Computed values

LC-ωPBE run on near-interface Ge dangling bond (back bonds: 2 Ge, 1 O) in HfO2 on Ge(001), 0.4 Å into the Ge from interface 2, the lower (001) face of Ge against HfO2, total charge 0, reaction: Ge• + H2O → Ge-OH + H (remark: one path at one site in one model; the start was held apart, and is no minimum; the released atom ends up bonded, not free; may include a change elsewhere in the stack; more than one step, with one saddle converged; the path dips below its start; not checked against measurements) finished: E_a (forward) = 0.79 eV